[r2SCAN+rVV10] TiZr2S3Se3 in P3m1: heat of formation = -1.61 eV/atom